Calculated properties

Compound, Space group, Case, Method, Remark, Result, observed
AlHf4N3, P63/mmc, lattice parameters set to Ti4AlN3 values, PW91, -, density of states within about 0.4 eV of the Fermi energy 0.196 states/eV per atom, -
ZnYSi, P-62m, -, PET-OMat-S (machine-learned potential), -, cell volume per atom 19.3 Å3/atom, -
Ge2In2O5, P-3m1, -, LDA, -, cell volume per atom 13.0 Å3/atom, -
cinnabar-type mercuric selenide, -, -, GW (G0W0@PBE), -, theoretical direct band gap 1.038 eV, HgSe (F-43m): band gap 0.0 eV (zero-gap material)
AuPd, R-3m, (10-10) plane strained biaxially by +2.25%, PET-MAD-S 1.6 (machine-learned potential), -, cell volume per atom 16.5 Å3/atom, -
Ga8CuY2, P4/mmm, -, r²SCAN, -, formation enthalpy -0.42 eV/atom, -
Ga2Hg2Se3Te, P3m1, -, LDA, -, theoretical VBM–CBM gap 0.00 eV, -
MgSn5O6, P4mm, -, r2SCAN+rVV10, -, cell volume per atom 17.3 Å3/atom, -
OsRu3P8, C2/m, -, GGA-PBEsol, -, cell volume per atom 14.4 Å3/atom, -
lanthanum yttrium oxide, P3m1, -, GGA-PBEsol, -, lattice parameter along the a axis 3.779 Å; unit cell dimension c 5.913 Å; crystallographic density Dx 6.263 g/cm^3; average distance from each atom to its closest neighbor 2.305 Å; shortest La–X distance (X in the first shell) 2.326 Å; first-shell La bond distance (max.) 2.582 Å, -
lanthanum trifluoride, Pnma, uniaxially strained by +1% along [100], r2SCAN+D3(BJ), -, hole effective mass mh* harmonically averaged over directions 1.422 mₑ; strain energy 0.537 meV/atom; tension-positive uniaxial stress 1.230 GPa, -
AlGaP2, R3m, (11-20) plane strained biaxially by +3%, GFN1-xTB (tight binding), -, cell volume per atom 22.9 Å3/atom, -
NiFe7, C2/m, "uniaxially strained by +1.6% along [100], zero transverse strain", GGA-PBE, -, average distance from each atom to its closest neighbor 2.473 Å; shortest Ni–X distance (X in the first shell) 2.473 Å; first-shell Ni bond distance (max.) 2.513 Å, -
Mg3Hg2S4Se, R3m, -, r²SCAN, doubtful: it includes the strain energy of another functional's geometry, formation enthalpy -1.05 eV/atom, -
Sn3MgO4, I4mm, -, PBE0@PBE, -, theoretical VBM–CBM gap 2.69 eV, -
Rb2BrI, P4/mmm, -, GGA-PBE, without LO-TO splitting, highest Γ-point phonon frequency 87 cm^-1, -
VTa3O10, Pm, under 15 GPa, GLLB-SC, -, theoretical direct band gap 3.262 eV, -
TaNbVN3, P3m1, +2% uniaxial strain along [1-100], PET-OMAD-S (machine-learned potential), -, strain energy 6.013 meV/atom; tension-positive uniaxial stress 9.504 GPa, -
LaBi2, Cmce, -1% biaxial strain in the (010) plane, GGA-PBEsol, -, cell volume per atom 31.3 Å3/atom, -
YInN2, P4/nmm, +0.75% biaxial strain in the (001) plane, LDA, -, theoretical VBM–CBM gap 0.54 eV, -
BiLi2H5, I4/m, -, AM05, doubtful: the cell's symmetry or starting geometry may have kept it from a lower structure, cell volume per atom 14.3 Å3/atom, -
VGaC2, P3m1, -, r²SCAN, doubtful: it relaxed to a cell whose proportions differ from the given one's by over 8%, density of states within about 0.2 eV of the Fermi energy 0.211 states/eV per atom, -
mercuric sulfide, Cmcm, -, rev-vdW-DF2, -, formation enthalpy 0.01 eV/atom, "HgS (α (cinnabar), P3121): formation enthalpy -58.2 kJ/mol (298 K)"
4H-silicon carbide, -, -, HSE, -, theoretical VBM–CBM gap 3.20 eV, "band gap 3.23 eV (4H, 300 K)"
Ga2PAs, Cm, -, GGA-PBE, -, bulk modulus K 69 GPa, -
NiFe, P-6m2, -, revPBE, -, density of states within about 0.2 eV of the Fermi energy 0.800 states/eV per atom; mean magnitude of the group velocity on the Fermi surface 3.554 10⁵ m/s; spin polarization near the Fermi level -55.73 %; largest local spin magnetic moment μ_spin 2.459 μB, "Fe0.5Ni0.5 (alloy, Fm-3m): ordered moment 2.54 μB (single crystal, for Fe, 300 K, disordered, neutron scattering)"
titanium orthosilicate, I41md, -, GGA-PBE, without LO-TO splitting, highest Γ-point phonon frequency 849 cm^-1, -
Al3PAs2, Imm2, uniaxially strained by +2% along [010], PET-OMAD-S (machine-learned potential), -, cell volume per atom 22.2 Å3/atom, -
MoVP2, P3m1, -, PET-OMat-S (machine-learned potential), -, cell volume per atom 13.9 Å3/atom, -
GaYN2, P-4m2, -, GGA-PBEsol, -, Debye temperature from elastic constants 340.6 K, -
GeSi3O8, C2/m, (100) plane strained biaxially by +1%, CHGNet 0.3.0 (machine-learned potential), -, cell volume per atom 8.5 Å3/atom, -
cesium manganese iodide, P63/mmc, shear strain of +3.6% between the [1-100] and [0001] directions, GGA-PBE, -, average distance from each atom to its closest neighbor 3.156 Å; shortest Cs–X distance (X in the first shell) 4.153 Å; first-shell Cs bond distance (max.) 4.441 Å, -